- Pu4SeS3 (space group Pm-3m), ε_biax = +0.8% in the (001) plane: DFT-PBEsol magnetic moment 2.8 μ_B/atom
- Rb3MnO4 (space group I-42m), using the K3MnO4 cell parameters: DD-RSH-CAM magnetic moment 0.2 μ_B/atom
- Zr3Ti2VCu2 (space group C2): DFT-r2SCAN magnetic moment 0.2 μ_B/atom
- Mn3Ni2 (space group P4/mmm): DFT-PBEsol (remark: doubtful) magnetic moment 1.8 μ_B/atom